First-principles data

We ran r2SCAN meta-GGA on trigonal KLuMg₆S₄Se₄ (P-3m1, #164) and found that its mass density is 3.36 g/cc, its energy above the convex hull of competing phases is 29 meV per atom and its cohesive energy is 4.01 eV/atom.

We ran r2SCAN+U on orthorhombic iron oxybromide (FeOBr) (Pmmn, #59) and found that its mass density is 4.47 g/cc and its energy above the convex hull of competing phases is 11 meV per atom.

We ran r2SCAN+D4 on monoclinic gold monoselenide (AuSe) (P2₁/c, #14) and found that its mass density is 10.14 g/cc and its density of states at the Fermi level is 0.107 per eV per atom.

We ran r2SCAN+rVV10 on NaCl-type dysprosium arsenide and found that its mass density is 8.16 g/cc, its energy above the convex hull of competing phases is -297 meV per atom and its density of states at the Fermi level is 0.09 per eV per atom.

We ran r2SCAN meta-GGA on trigonal Br₂SbSc₂ (P-3m1, #164) and found that its mass density is 4.45 g/cc, its energy above the convex hull of competing phases is 17 meV per atom, its cohesive energy is 4.17 eV/atom and its density of states at the Fermi level is 0.39 per eV per atom.

We ran r2SCAN+rVV10 on rhombohedral CdHf₂N₄Zn (R3m, #160) and found that its mass density is 9.94 g/cc, its energy above the convex hull of competing phases is 80 meV per atom and its cohesive energy is 5.55 eV/atom.

When cubic PdSSn (P2₁3, #198) is calculated with r2SCAN+rVV10, the mass density is 7.36 g/cc, the energy above the convex hull of competing phases is -27 meV per atom and the cohesive energy is 4.23 eV/atom.

We ran SCAN on orthorhombic N₄NbOTaZr (Cmc2₁, #36) and found that its mass density is 6.87 g/cc.

When trigonal Al₂PtTe₇V₂ (P3m1, #156) is calculated with r2SCAN+D4, the mass density is 6.15 g/cc, the energy above the convex hull of competing phases is 56 meV per atom and the density of states at the Fermi level is 0.00 per eV per atom.

We ran r2SCAN meta-GGA on cubic KO₃SbSr (P2₁3, #198) and found that its mass density is 3.90 g/cc, its energy above the convex hull of competing phases is 80 meV per atom and its cohesive energy is 4.34 eV/atom.

When TiSnB2Se6 (R-3) is calculated with optB88-vdW, the mass density is 4.65 g/cc and the energy above the convex hull of competing phases is 156 meV per atom.

We ran r2SCAN meta-GGA on tetragonal AlNbZn₂ (P4/mmm, #123) and found that its mass density is 6.93 g/cc, its energy above the convex hull of competing phases is -26 meV per atom, its cohesive energy is 3.57 eV/atom and its density of states at the Fermi level is 0.21 per eV per atom.

When tetragonal BeMgS₄Si (I-4, #82) is calculated with r2SCAN+rVV10, the mass density is 2.28 g/cc, the energy above the convex hull of competing phases is 56 meV per atom and the cohesive energy is 4.39 eV/atom.

When trigonal H₂Hg₂NbS₄Ta (P3m1, #156) is calculated with r2SCAN+rVV10, the mass density is 7.66 g/cc, the energy above the convex hull of competing phases is 13 meV per atom and the cohesive energy is 4.15 eV/atom.

When orthorhombic B₄RuW (Pmma, #51) is calculated with r2SCAN meta-GGA, the mass density is 9.93 g/cc, the energy above the convex hull of competing phases is -12 meV per atom, the cohesive energy is 6.86 eV/atom and the density of states at the Fermi level is 0.18 per eV per atom.

When rhombohedral GeScTe₃ (R-3, #148) is calculated with r2SCAN+rVV10, the mass density is 5.34 g/cc, the energy above the convex hull of competing phases is -24 meV per atom and the cohesive energy is 3.91 eV/atom.